DFT results

1. InGaZnO$_{4}$ (amorphous), O atom (bonded to 3 In and 1 Zn; 2.77 Å from the defect) at an O vacancy holding two H (charge +2; as one H on metal and a hydroxyl; the missing O was bonded to 3 In and 1 Zn; nearest metals In at 1.8 Å, Zn at 2.0 Å, In at 2.4 Å, In at 2.6 Å and Ga at 3.5 Å): HSE06 on r2SCAN geometries (remark: such values missed their lab check; a learned potential made the glass; includes a lasting rearrangement of the glass) quadrupole coupling C_Q of ¹⁷O 2.99 MHz